r2SCAN-L predicts that LiMoPO (Pmma, orthorhombic) has a near-Fermi-level density of states (DOS, window half-width ≈ 0.4 eV) of 0.594 states/eV per atom.
BEEF-vdW predicts that lanthanum silver antimonide (LaAgSb) (P63/mmc, hexagonal) (with the lattice vectors of LaCuSb) has a near-Fermi-level density of states (DOS, window half-width ≈ 0.4 eV) of 0.250 states/eV per atom.
r2SCAN meta-GGA gives the Zr-Ru-Zn compound Zr8Ru3Zn (P4/mmm, tetragonal) a near-Fermi-level density of states (DOS, window half-width ≈ 0.4 eV) of 0.813 states/eV per atom, a GH of 59.80 GPa, a polycrystalline Young's modulus (Hill) of 155.8 GPa, an elastic constant C11 of 244.8 GPa, an elastic constant C12 of 81.97 GPa and an elastic constant C13 of 91.69 GPa.
HSE06 hybrid DFT predicts that AlB5N3Sb3 (Amm2) (remark: doubtful) has a near-Fermi-level density of states (DOS, window half-width ≈ 0.4 eV) of 0.145 states/eV per atom.
vdW-DF2 predicts that TaMo3Se8 (Imm2) has a near-Fermi-level density of states (DOS, window half-width ≈ 0.4 eV) of 0.341 states/eV per atom.
r2SCAN+SOC gives cesium uranium silver selenide (CsUAgSe3) (Cmcm, orthorhombic) a near-Fermi-level density of states (DOS, window half-width ≈ 0.4 eV) of 0.331 states/eV per atom, a maximum atom-resolved spin moment of 2.015 μB and a magnitude of the largest atomic orbital magnetic moment of 1.012 μB.
HSE12s gives the Au-Cu compound Au3Cu (P21/m, monoclinic) a near-Fermi-level density of states (DOS, window half-width ≈ 0.4 eV) of 0.227 states/eV per atom.
optB88-vdW gives lanthanum bismuth telluride (La2BiTe) (Cmme, orthorhombic) a near-Fermi-level density of states (DOS, window half-width ≈ 0.4 eV) of 0.565 states/eV per atom.
r2SCAN meta-GGA predicts that the V-Co compound V11Co (Immm, orthorhombic) (uniaxial [001] strain of +2.4%) has a near-Fermi-level density of states (DOS, window half-width ≈ 0.4 eV) of 1.249 states/eV per atom, a strain energy Es of 2.279 meV per atom and an axial stress under uniaxial loading (tensile positive) of 1.777 GPa.
r2SCAN meta-GGA predicts that the Nb-Co-Ni-Al compound NbCoNiAl (P-43m, cubic) (remark: doubtful) has a near-Fermi-level density of states (DOS, window half-width ≈ 0.4 eV) of 0.505 states/eV per atom and an energy relative to the ordered F-43m structure of -32.89 meV per atom.
r2SCAN+D4 gives P4Te3 (R-3m) a near-Fermi-level density of states (DOS, window half-width ≈ 0.4 eV) of 0.221 states/eV per atom.
GGA-PBEsol gives copper gallium tin selenide (CuGaSnSe4) (Imma, orthorhombic) a near-Fermi-level density of states (DOS, window half-width ≈ 0.4 eV) of 0.263 states/eV per atom.